Calculations on amorphous Ta36Si14N50 with one added Y atom (largest interstitial voids as initial sites, relaxed, arithmetic mean over sites) with r2SCAN (remark: a learned potential made the glass) yield a Bader charge of Y (at the easiest hop's saddle) of 1.97 e, a Bader volume of Y (at the easiest hop's saddle) of 13.5 Å³, a magnetic moment of Y (at the easiest hop's saddle) of 0.0 μB and a distance from Y to its nearest atom (at the easiest hop's saddle) of 2.21 Å.
With r²SCAN on r²SCAN+rVV10 geometries, we obtain for a surface Y atom (bonded to 5 O, and to Cl of the adsorbate; 1.1 Å below the adsorbate-free surface's top heavy atom) beside reacted MoO2Cl2 (split into ClMoO2 (on O and Y) and Cl (on Y)) on bare bixbyite Y2O3(111) (coverage 0.52 per nm²) (remark: other products may be lower) a Bader charge of Y (ground state) of 2.20 e and a Bader charge of Y (with the core hole, counting its charge) of 2.49 e.